DFT results

Calculations on gaseous ReCl4 with PBE0-D3(BJ)//ωB97X-D3(BJ) (remark: strong spin-orbit coupling is left out) yield an energy of the doublet relative to the quartet of 22.9 kJ/mol.

Calculations on gaseous Co(OSi(OH)3)Cp with PBE0-D3(BJ)//ωB97X-D3(BJ) yield an energy of the doublet relative to the quartet of 33.9 kJ/mol.

Calculations on gaseous Ir(CH3O)F5 with PBE0-D3(BJ)//ωB97X-D3(BJ) (remark: the doublet is spin-contaminated, so the true gap may be twice this; strong spin-orbit coupling is left out) yield an energy of the doublet relative to the quartet of 36.8 kJ/mol.

Calculations on gaseous Ir(C2H5)F5 with ωB97M-V//ωB97X-D3(BJ) (remark: strong spin-orbit coupling is left out) yield an energy of the doublet relative to the quartet of 2.4 kJ/mol.